DFT results

SiH3(NMe2) adsorbed on chlorinated monoclinic HfO2(-111), with 2.3 terminal Cl and 6.9 bridging Cl per nm², coverage 0.76 per nm², intact by r2SCAN+rVV10 → shortest nonbonded distance from adsorbate Si to surface Cl 3.60 Å, largest change in Si-N bond length on adsorption 0.012 Å, largest change in C-H bond length on adsorption 0.010 Å
SiH$_{3}$Cl on the 2×1 reconstructed Si(100) surface terminated by one Cl per dimer atom, coverage 0.85 per nm², intact by r2SCAN+rVV10 → shortest nonbonded distance from adsorbate Si to surface Cl 3.65 Å, largest change in Si-Cl bond length on adsorption 0.006 Å, largest change in Si-H bond length on adsorption 0.001 Å